When Ag3I2ClBr6 (C2/m, monoclinic) is calculated with PET-OMAD-S (machine-learned potential), the heat of formation is -0.3 eV per atom. When Hf2TaGe6 (C222, orthorhombic) is calculated with hybrid DFT (HSE06) (remark: doubtful: it includes the strain energy of another functional's geometry), the heat of formation is -0.4 eV per atom. We ran DFT-PBEsol on RhPt2Al4 (R-3m, rhombohedral) and found that its heat of formation is -1.0 eV per atom. We ran r2SCAN+rVV10 on Sc2NiAg (P4/mmm, tetragonal) and found that its heat of formation is -0.4 eV per atom.